Simulation summary

At the r2SCAN+rVV10 level, BiLaSr in I4/mmm shows a N(E$_{F}$) with SOC of 0.67 per eV per atom. At the r2SCAN+rVV10 level, BiP in C2/m shows a N(E$_{F}$) with SOC of 0.17 per eV per atom. According to r²SCAN, CaMgPuN3 in P21/m has a N(E$_{F}$) with SOC of 0.17 per eV per atom. According to r²SCAN, SnNi$_{9}$Sc$_{2}$ in P4/mmm has a N(E$_{F}$) with SOC of 0.71 per eV per atom. At the r²SCAN level, NpCdBi$_{2}$O$_{8}$ in Cmmm shows a N(E$_{F}$) with SOC of 0.12 per eV per atom. At the r²SCAN level, BiNi$_{2}$SrSb in P2$_{1}$/m shows a N(E$_{F}$) with SOC of 0.57 per eV per atom. At the r2SCAN+rVV10 level, SnU$_{2}$Tl$_{2}$Te$_{6}$ in C2/m shows a N(E$_{F}$) with SOC of 0.31 per eV per atom. According to r²SCAN, BiAgPtPd in F$\bar{4}$3m has a N(E$_{F}$) with SOC of 0.45 per eV per atom. At the r²SCAN level, Sc2Pt4Al3 in Cmce shows a N(E$_{F}$) with SOC of 0.41 per eV per atom and a cohesive energy including spin-orbit coupling of 5.57 eV per atom. According to r²SCAN, Ag$_{3}$PtY$_{4}$ in Pmm2 has a N(E$_{F}$) with SOC of 0.68 per eV per atom. According to r²SCAN, Ga$_{3}$Au$_{2}$Mg$_{8}$ in Cmmm has a N(E$_{F}$) with SOC of 0.33 per eV per atom. At the r²SCAN level, Sc3HfCu2 in P4mm shows a N(E$_{F}$) with SOC of 0.94 per eV per atom and a cohesive energy including spin-orbit coupling of 4.41 eV per atom. At the r²SCAN level, AlMn$_{8}$Nb$_{2}$Ta in P3m1 shows a N(E$_{F}$) with SOC of 0.67 per eV per atom and a cohesive energy including spin-orbit coupling of 4.22 eV per atom. At the r²SCAN level, Pt$_{5}$SrSb$_{2}$ in Immm shows a N(E$_{F}$) with SOC of 0.62 per eV per atom. At the r²SCAN level, LaMgPtZn2 in Imm2 shows a N(E$_{F}$) with SOC of 0.57 per eV per atom and a cohesive energy including spin-orbit coupling of 3.36 eV per atom. According to r²SCAN, FeRuIr3 in C2/m has a N(E$_{F}$) with SOC of 0.82 per eV per atom and a cohesive energy including spin-orbit coupling of 6.02 eV per atom. According to r²SCAN, AlWNbTi in P4mm has a N(E$_{F}$) with SOC of 0.47 per eV per atom and a cohesive energy including spin-orbit coupling of 5.79 eV per atom. At the r²SCAN level, Pt$_{3}$MnGe in P$\bar{1}$ shows a N(E$_{F}$) with SOC of 0.30 per eV per atom. At the r²SCAN level, OsLaCaO$_{6}$ in P312 shows a N(E$_{F}$) with SOC of 0.41 per eV per atom and a cohesive energy including spin-orbit coupling of 5.73 eV per atom. At the r²SCAN level, In$_{4}$ZnAu$_{3}$Sr$_{2}$ in P$\bar{4}$m2 shows a N(E$_{F}$) with SOC of 0.44 per eV per atom. At the r²SCAN level, AuAgYSi$_{2}$ in I$\bar{4}$m2 shows a N(E$_{F}$) with SOC of 0.20 per eV per atom. According to r2SCAN+U+rVV10, Sr3LaBi4Cu2O12 in P1 has a N(E$_{F}$) with SOC of 0.10 per eV per atom. At the r²SCAN level, Pt$_{2}$MgCa$_{2}$Ge$_{3}$ in Cm shows a N(E$_{F}$) with SOC of 0.34 per eV per atom. At the r²SCAN level, TaGaAs in P4/nmm shows a N(E$_{F}$) with SOC of 0.36 per eV per atom.